monoclinic PdAu₂Sn₂Sb₂ (C2/m) by r2SCAN meta-GGA => shear modulus G 27.3 GPa, elastic modulus 74.1 GPa, Poisson's ratio (μ) 0.36, volumetric mass density 10 g/cm^3, bulk modulus B 84.9 GPa, AU 0.82
Heusler GdAu₂In by r2SCAN meta-GGA => shear modulus G 22.3 GPa, elastic modulus 62.1 GPa, Poisson's ratio (μ) 0.39, volumetric mass density 12.9 g/cm^3, bulk modulus B 97.1 GPa, AU 0.45
triclinic Zn₂V₃O₈ (P1) by r2SCAN+U => shear modulus G 51.8 GPa, elastic modulus 139 GPa, Poisson's ratio (μ) 0.34, volumetric mass density 4.85 g/cm^3, bulk modulus B 148 GPa, AU 1.7
tetragonal Hf₂TiZn (P4/mmm) by r2SCAN meta-GGA => shear modulus G 37.8 GPa, elastic modulus 102 GPa, Poisson's ratio (μ) 0.35, volumetric mass density 10.2 g/cm^3, bulk modulus B 112 GPa, AU 5.2
tetragonal RuPtAl₂ (P4/mmm) by r2SCAN meta-GGA => shear modulus G 124 GPa, elastic modulus 313 GPa, Poisson's ratio (μ) 0.26, volumetric mass density 10.7 g/cm^3, bulk modulus B 221 GPa, AU 0.07
tetragonal BaMg₁₁ (I4₁/amd) by r2SCAN meta-GGA => shear modulus G 27.8 GPa, elastic modulus 65.4 GPa, Poisson's ratio (μ) 0.17, volumetric mass density 2.15 g/cm^3, bulk modulus B 33.5 GPa, AU 0.06
LaZn2GeN (Cmcm) by r2SCAN meta-GGA => shear modulus G 48.5 GPa, elastic modulus 126 GPa, Poisson's ratio (μ) 0.29, volumetric mass density 7.03 g/cm^3, bulk modulus B 101 GPa, AU 0.46
trigonal NbFe₈Al₃ (P3m1) by r2SCAN meta-GGA => shear modulus G 77.0 GPa, elastic modulus 194 GPa, Poisson's ratio (μ) 0.26, volumetric mass density 6.65 g/cm^3, bulk modulus B 137 GPa, AU 0.28
ZrTi4Cu (P4/mmm) by r2SCAN meta-GGA => shear modulus G 46.9 GPa, elastic modulus 124 GPa, Poisson's ratio (μ) 0.32, volumetric mass density 5.56 g/cm^3, bulk modulus B 115 GPa, AU 0.86
tetragonal Zr₂CrPt₉ (P4/mmm) by r2SCAN meta-GGA => shear modulus G 99.0 GPa, elastic modulus 260 GPa, Poisson's ratio (μ) 0.32, volumetric mass density 17.4 g/cm^3, bulk modulus B 235 GPa, AU 0.33
rhombohedral NiPd₃Ga₄ (R3) by r2SCAN meta-GGA => shear modulus G 57.7 GPa, elastic modulus 153 GPa, Poisson's ratio (μ) 0.33, volumetric mass density 9.62 g/cm^3, bulk modulus B 151 GPa, AU 0.05
Ba3Pd2As3 (Cmcm) by r2SCAN+rVV10 => shear modulus G 28.3 GPa, elastic modulus 72.4 GPa, Poisson's ratio (μ) 0.28, volumetric mass density 6.52 g/cm^3, bulk modulus B 55.0 GPa, AU 0.16